Simulation summary

Within binary-encounter-Bethe (BEB) theory on G0W0 levels//ωB97X-D3(BJ), gaseous TiCl3(O2CH) (name: trichloro(formato)titanium) (remark: not checked against measurements) is found to have a total ionization cross section at an incident electron energy of 100 eV of 17.7 Å², a total ionization cross section at an incident electron energy of 200 eV of 14.3 Å², a total ionization cross section at an incident electron energy of 500 eV of 8.54 Å² and a total ionization cross section at an incident electron energy of 1000 eV of 5.21 Å².

Within CCSD(T) with measured sublimation enthalpies and rev-vdW-DF2's formation energy of the solid, the reaction ScI3(g) + 5/4 Si2H6(g) → ScSi(s) + 3/2 SiI2(g) + 15/4 H2(g) is found to have a reaction enthalpy at 298 K of 2.03 eV.

Within RPBE//rev-vdW-DF2, the reaction CH3CH(CH3)OH* → CH3CH(CH3)O* + H* on Mo(110) precovered with 1.7 C6H6 per nm² (1.75 nm² cell) (remark: the reactant is unbound in this method, so this means little) is found to have an activation energy from the adsorbed reactant of 0.32 eV.

Within CCSD(T)//ωB97X-D3(BJ), the gas-phase dissociative ionization e⁻ + NiCp(OH) → Ni(OH) + Cp⁺ + 2 e⁻ (remark: not checked against measurements; spin-contaminated) is found to have a thermodynamic threshold (T = 0 K) of 12.31 eV.

Within DFT (r2SCAN), the metal atom (of those within 4 Å) whose 1s level changes most at interstitial H (charge +1) in reduced-density amorphous InGaZnO₄ (ρ = 5.24 g cm⁻³) (remark: such values missed their lab check; a learned potential made the glass; some sites include a lasting rearrangement of the glass) is found to have a mean absolute ⁶⁷Zn quadrupolar coupling constant C_Q over 16 sites where that atom is Zn of 32.1 MHz, a smallest magnitude of C_Q = e²qQ/h for ⁶⁷Zn among 16 sites where the species is Zn of 13.0 MHz, a largest absolute ⁶⁷Zn quadrupole coupling constant C_Q among 16 sites occupied by Zn of 50.8 MHz, a 1σ width of the distribution of zinc-67 quadrupolar coupling (C_Q) magnitudes over 16 Zn sites of 11.1 MHz and a ⁶⁷Zn quadrupole coupling constant magnitude C_Q averaged over the 12 sites where the ⁶⁷Zn bonds to 4 O of 26.6 MHz.

Within LAK on r2SCAN geometries, an In atom (bonded to 6 O; 3.18 Å from the defect) at two interstitial H from a split H2 (charge 0; as one H on metal and a hydroxyl; the metals nearest to either H are In at 1.8 Å, Zn at 2.3 Å, In at 2.6 Å, In at 2.8 Å and In at 3.2 Å) in indium zinc oxide (amorphous, 5 In per 1 Zn) (remark: such values missed their lab check, which had only other elements; a learned potential made the glass) is found to have a ¹¹⁵In NMR quadrupolar coupling parameter C_Q of -252 MHz.

P on Si's site next to P on Si's site in Si2N2O (space group Cmc21) (charge 0, C1 symmetry, local vibrational mode: the 2nd highest of 2, mostly of atoms other than the defect's P, in a phonon gap) was studied in RPBE at r2SCAN's lattice (remark: its lab check passed, but had no case like this), where its harmonic vibrational frequency equals 851 cm-1.

An O atom (bonded to 3 Al at 1.75 to 1.84 Å; 1.7 Å from the defect's centre; 2.2 Å into the amorphous Al2O3 from the interface) at an O vacancy (charge +2; 1.7 Å into the amorphous Al2O3 from the interface) in a stack of Al₂O₃/In₀.₅Ga₀.₅As(001) with the substrate ending in a cation plane was studied in HSE06 ΔSCF (remark: atoms' shifts narrowly missed their lab check; one small model of the interface; the alloy is an ordered stand-in), where its E_B(O 1s, with defect) − E_B(O 1s, same atom without defect) equals 2.95 eV.

The reaction PH2* → PH* + H* (decomposition of an adsorbed fragment; the group's H moves to a surface C atom that is two bonds from its site) at two neighbouring top atoms (C-PH2 and bare C) on otherwise H-terminated diamond(111) (calculated in a cell of 0.88 square nanometers) was studied in transition-state theory on HSE06-D3(BJ)//r2SCAN+rVV10 (remark: r2SCAN+rVV10 missed its lab check on barriers), where its decimal log of the per-second rate constant for surmounting the reaction barrier at 700 °C equals 11.3, its decimal log of the per-second rate constant for surmounting the reaction barrier at 900 °C equals 11.6 and its decimal log of the per-second rate constant for surmounting the reaction barrier at 1100 °C equals 11.8.

Within r2SCAN+rVV10, an SnS-type monolayer of SnTe (at +1% biaxial strain, in a form that is relaxed from a start with the two planes slid opposite ways, and the metals close together between the chalcogens, on the polar form's lattice) (remark: not checked against measurements) is found to have a total energy minus that of the polar form of 159.37 meV per 4-atom cell.

a single Cr adatom at a close-packed step of Cu(100) was studied in transition-state theory on RPBE with r2SCAN+rVV10's prefactor (remark: the same calculation in r2SCAN+rVV10 missed its lab check on barriers), where its step-down hop rate per path at 25 °C equals 53 s⁻¹, its step-down hop rate per path at 100 °C equals 8100 s⁻¹, its step-down hop rate per path at 250 °C equals 2.5e+06 s⁻¹ and its step-down hop rate per path at 400 °C equals 5.9e+07 s⁻¹.

Within harmonic transition-state theory on r2SCAN+rVV10//rev-vdW-DF2, the reaction Si₂Cl₆* → SiCl₂SiCl₃* + Cl* on Si-terminated CoSi₂(111) precovered with 8.1 Cl per nm² (1.12 nm² of surface per periodic cell) (remark: the same calculation in rev-vdW-DF2 missed its lab check on clean surfaces' barriers; the surface itself rearranges; the saddle has no imaginary mode on a rigid slab; the layer rearranges into a higher form than its reference, and a lower one may exist; the saddle is mainly another motion than the bond's breaking; may be too fast, as any rise to the separated fragments isn't counted) is found to have a log10(k_f/s⁻¹) at 200 °C of -33.1, a log10(k_f/s⁻¹) at 300 °C of -25.3 and a log10(k_f/s⁻¹) at 400 °C of -19.8.

I adatom on Si-terminated NbSi₂(101̄2) at an I precoverage of 5.2 nm⁻² (1.53 nm² of surface per periodic cell) was studied in RPBE//rev-vdW-DF2 (remark: the same calculation in rev-vdW-DF2 missed its lab check on clean surfaces), where its adsorption energy E_ads (negative = bound) equals -1.93 eV and its change in adsorption energy relative to the clean surface (positive = weaker binding) equals 0.33 eV.

Within PBEsol on HSE06 geometries, a Zn dopant on an Al site adjacent to a Hf dopant on an Al site in wurtzite aluminum nitride (charge +1, spin 1/2, about Cs symmetry, nucleus: Hf with 5 N at 2.02 to 2.94 Å, part of the defect, 4.98 Å from the atom with the most spin) (remark: the isotropic part lacks core polarization) is found to have a Hf-177 isotropic HFCC of 10.7 MHz and a ¹⁷⁷Hf anisotropic hyperfine parameter b (A∥ = a + 2b) of 0.97 MHz.

Within RPBE//r2SCAN+rVV10, the reaction C3H8(g) → CH(CH3)2* + H* (dissociative adsorption; CH(CH3)2 goes to the In adatom and H to the N rest atom) at an adatom and the nearest rest atom (bare In and bare N) on clean In-adatom InN(0001̄)-(2×2) surface (cell cross-section 1.30 nm² parallel to the surface) (remark: r2SCAN+rVV10 missed its lab check on barriers; a spin crossing wasn't calculated) is found to have a forward reaction barrier from the adsorbed state of 0.59 eV, a transition-state energy relative to the separated reactants of 0.83 eV, a reverse barrier of 2.48 eV and an overall energy barrier (largest rise from any state to a later one) of 0.83 eV.

Within PBEsol on r2SCAN geometries, Ta diffusion via vacancies in zirconium monocarbide (space group #225) (substitutional on the Zr site, paired with V_Zr) (remark: not checked against measurements; a lower path may be missing; activation energies built on it missed their lab check) is found to have a migration barrier in all three dimensions of 5.56 eV and a highest saddle-point energy for solute jumps, relative to the most stable solute–vacancy pair of 5.23 eV.

Within DFT (r2SCAN), an O atom (bonded to 1 In and 2 Ga; 3.88 Å from the defect) at an O vacancy (charge +2; the missing O was bonded to 1 In and 2 Ga; nearest metals Ga at 1.9 Å, In at 2.2 Å, Ga at 2.3 Å, Ga at 3.2 Å and Ga at 3.3 Å) in amorphous In-Ga oxide (In:Ga = 1:5) (remark: not checked against measurements; a learned potential made the glass; without the cell's charged background, about 0.2 eV higher per unit of positive charge; with the core hole its sign may differ) is found to have an O 1s binding energy shift without final-state effects, relative to the O average in the defect-free film of 0.10 eV and an initial-state O 1s core-level binding energy shift relative to the same atom in the defect-free structure of -0.03 eV.

A surface Rh atom (bonded to H and 9 Rh; 0.1 Å above the adsorbate-free surface's top heavy atom; one of 2 alike) beside the adsorbed product of the step C5H5* → C5H4* + H* (earlier: Cp is adsorbed alone) on Rh(111) (clean surface) (1.01 nm⁻² coverage) was studied in r2SCAN+rVV10 (remark: the product may have lower forms), where its Rh–H bond length equals 1.88 angstrom, its shortest Rh–Rh bond length equals 2.64 angstrom and its longest Rh–Rh bond equals 2.74 angstrom.

one Ca atom on a free-standing octahedral (1T) HfSe₂ monolayer missing one Se atom from the upper face and a nearest Se atom from the lower face was studied in RPBE on r2SCAN+rVV10 geometries (remark: not checked against measurements; may not be converged; the empty opening is metastable; assumes that the spin changes freely), where its energy barrier for passing through the monolayer from the landing site equals 1.66 eV.

The etch step (*O)SiF3 + HF(g) + NH3(g) → *OH + NH3(g) + SiF4(g) (HF breaking the last Si-O back bond, with NH3 as the proton's relay) on α-cristobalite SiO2(101) with 4.9 single silanols per nm² (1.63 nm² cell) was studied in HSE06-D3(BJ)//r2SCAN+rVV10 with a CCSD(T) cluster correction (remark: not checked against measurements), where its E(separated products) − E(separated reactants) equals 0.10 eV, its reaction energy ΔE_r (free reactants to adsorbed products, desorption excluded) equals -0.92 eV and its E_des (both gaseous products together) equals 1.02 eV.

Within LAK with a full core hole on r2SCAN geometries, an O atom (neighbours Ga at 1.92 Å (which has 3 O), In at 2.13 Å (6 O), In at 2.16 Å (5 O); 3.0 Å from the defect) at an O vacancy (charge 0; the missing O was bonded to 3 In and 1 Ga; nearest metals Ga at 1.4 Å, In at 1.8 Å, In at 2.3 Å, In at 2.9 Å and Ga at 3.7 Å) in a-InGaZnO (In:Ga:Zn = 3:2:1) (spectral broadening 1 eV, measured ZnO peak used as the energy calibration standard) (remark: not checked against measurements; a learned potential made the glass; the structure isn't a minimum in HSE06) is found to have a cross section at the 1st of 3 maxima in the O K-edge NEXAFS spectrum of 0.98 Mb, an O K-edge absorption cross section at the 2nd of 3 peaks of 0.71 Mb and an absolute height of the 3rd of 3 oxygen K-edge absorption peaks of 0.70 Mb.

Within RPBE//rev-vdW-DF2, Cu(iPr-amd) adsorbed on Al/Cu-terminated η2-CuAl(001) (axes b < c < a) (iPr-amd: N,N'-diisopropylacetamidinate) (remark: the same calculation in rev-vdW-DF2 missed its lab check on binding energies) is found to have a ΔG_ads (harmonic approximation, 200 °C, 10 Pa) of -1.05 eV, a ΔG_ads (harmonic approximation, 300 °C, 10 Pa) of -0.74 eV and a ΔG_ads (harmonic approximation, 400 °C, 10 Pa) of -0.42 eV.

Within hybrid DFT (HSE06), Al on Ga's site next to Be on Ga's site in β-Ga2O3 (space group C2/m) (charge 0, spin 1/2, on the Ga site with 4 O at a mean 1.84 Å and the Ga site with 6 O at a mean 2.00 Å, about C1 symmetry, nucleus: Ga with 6 O at 1.92 to 2.08 Å, 2.08 Å from the atom with the most spin, the higher in isotropic coupling's size of 2 such) (remark: the isotropic part lacks core polarization) is found to have a smallest-magnitude principal value of the ⁶⁹Ga hyperfine tensor of -51.5 MHz, a middle principal value of A(⁶⁹Ga) by magnitude of -51.8 MHz and a largest-magnitude principal value of the ⁶⁹Ga hyperfine tensor of -54.4 MHz.

Within DFT (r2SCAN), one S atom captured by the Si monovacancy in trimolybdenum silicide (space group #223) (S in 12-fold Mo coordination) is found to have a shortest S-Mo interatomic distance of 2.74 angstrom and an off-centre distance of sulfur from the closest ideal silicon site (vacated) of 0.00 angstrom.